Computed values

At the r²SCAN+rVV10 with HSE06 band edges level, orthorhombic Ag$_{3}$Sn(100) on rhombohedral Sr$_{2}$NI(11-20) (remark: this method failed a lab check: a barrier's change between two metals on one substrate) shows a Schottky barrier to the conduction band of 1.45 eV and a Schottky barrier to the valence band of 1.35 eV. According to r²SCAN+rVV10, tetragonal LaCuOSe(102) on top of cubic BaO(100) has a work per unit area to separate the interface into two free surfaces of 0.919 J/m2, a shortest film–substrate distance of 2.02 Å and a dipole potential step across the interface of 1.93 eV. At the r²SCAN+rVV10 with HSE06 band edges level, Fm-3m PbTe(110) on Fd-3m Si(100), fit 4 shows a valence band offset (PbTe relative to Si) of -0.154 eV and a conduction band offset (PbTe relative to Si) of -0.884 eV. According to r²SCAN+rVV10, orthorhombic ScSi(111) on top of rhombohedral InGaZnO$_{4}$(11-20) (remark: this method failed a lab check: work of separation) has a work per unit area to separate the interface into two free surfaces of 1.71 J/m2. At the r²SCAN+rVV10 level, Fm-3m Co2MnSi(211) on R-3m KLaTe2(0001) (remark: this method failed a lab check: work of separation) shows a work per unit area to separate the interface into two free surfaces of 0.444 J/m2. At the r²SCAN+rVV10 level, cubic Si(111) on top of cubic Mg$_{2}$Ge(111) shows a shortest film–substrate distance of 2.60 Å. According to r²SCAN+rVV10 with HSE06 band edges, the 2D heterostructure WS$_{2}$/WSSe has a conduction band offset (WS$_{2}$ relative to WSSe) of -0.467 eV. According to HSE06+SOC, GaAs/In0.5Ga0.5P on GaAs(001) has a conduction band offset (In$_{0.5}$Ga$_{0.5}$P relative to GaAs) of 0.175 eV, a valence band offset (GaAs relative to In$_{0.5}$Ga$_{0.5}$P) of 0.461 eV, a computed bandgap of GaAs of 1.30 eV and a computed bandgap of In$_{0.5}$Ga$_{0.5}$P of 1.94 eV. Experiment gives the interface of Ga0.5In0.5P with GaAs a conduction band offset of 221 meV (Ga0.5In0.5P's edge is the higher, film, lattice-matched, from well depth fitted to low-temperature absorption spectrum, infrared intersubband absorption) and a valence band offset of 262 meV (GaAs's edge is the higher, film, lattice-matched, from band gap difference of 483 meV minus measured conduction band offset, infrared intersubband absorption). According to r²SCAN+rVV10 with HSE06 band edges, the B3 AlSb(110)/trigonal ZrS$_{2}$(0001) interface has a valence band offset (AlSb relative to ZrS$_{2}$) of 0.859 eV and a conduction band offset (AlSb relative to ZrS$_{2}$) of 0.742 eV. According to r²SCAN+rVV10, rhombohedral CaCN$_{2}$(01-12) on top of InSe(0001) (P6$_{3}$/mmc) has a work per unit area to separate the interface into two free surfaces of 0.321 J/m2, a shortest film–substrate distance of 3.22 Å and a dipole potential step across the interface of -0.145 eV. According to r²SCAN+rVV10, monoclinic Ta$_{2}$Se$_{3}$(10-1) on top of fcc Cu(100), fit 3 has a work per unit area to separate the interface into two free surfaces of 1.21 J/m2, a shortest film–substrate distance of 2.40 Å and a contact potential difference Φ(Ta$_{2}$Se$_{3}$) − Φ(Cu) of -0.0102 eV. At the r²SCAN+rVV10 level, orthorhombic MoO$_{3}$(100) on top of cubic GaP(110) shows a work per unit area to separate the interface into two free surfaces of 0.582 J/m2, a shortest film–substrate distance of 1.63 Å and a dipole potential step across the interface of 1.73 eV. At the r²SCAN+rVV10 level, hexagonal YSi$_{2}$(10-10) on top of NaCl-type NdN(100) shows a shortest film–substrate distance of 1.76 Å and a dipole potential step across the interface of 1.76 eV. According to r²SCAN+rVV10, rhombohedral Ni$_{3}$S$_{2}$(21-31) on top of orthorhombic TiSi(110) has a work per unit area to separate the interface into two free surfaces of 1.85 J/m2, a shortest film–substrate distance of 2.19 Å and a contact potential difference Φ(Ni$_{3}$S$_{2}$) − Φ(TiSi) of 1.22 eV. At the r²SCAN+rVV10 level, Fm-3m YSe(100) on Fm-3m Cu(100) shows a work per unit area to separate the interface into two free surfaces of 1.60 J/m2, a shortest film–substrate distance of 2.64 Å and a contact potential difference Φ(YSe) − Φ(Cu) of -1.80 eV. At the r²SCAN+rVV10 with HSE06 band edges level, the 2D heterostructure PtTeS/PtSSe (remark: this method failed a lab check: barrier for holes) shows a valence band offset (PtSSe relative to PtTeS) of 0.257 eV.